Q: What does PBEsol on HSE06 geometries give for the $\mathrm{Ge_{Zr}}$–$\mathrm{N_{O}}$ complex in monoclinic ZrO$_2$ (charge 0, spin 1/2, on the O site with 3 Zr at a mean 2.09 Å, about C1 symmetry, nucleus: Zr with 6 O at 2.03 to 2.27 Å and 1 N at 2.28 Å, 2.28 Å from the atom with the most spin) (remark: this charge is never the stable one; the isotropic part is numerically unsure by about 3 MHz; the isotropic part lacks core polarization)?
A: The isotropic ⁹¹Zr hyperfine coupling a is 12.3 MHz.

Q: What does DD-PBE0 on HSE06 geometries give for $\mathrm{Y_{Zr}}$ in ordered Hf$_{0.5}$Zr$_{0.5}$O$_2$ (Pc) (polar orthorhombic phase, Hf and Zr in alternate (001) planes, charge 0, spin 1/2, about C1 symmetry, nucleus: Zr with 7 O at 1.98 to 2.27 Å, 3.12 Å from the atom with the most spin) (remark: a lower, rearranged state exists; the isotropic part is numerically unsure by about 3 MHz; the isotropic part lacks core polarization)?
A: The isotropic ⁹¹Zr hyperfine coupling a is 2.53 MHz.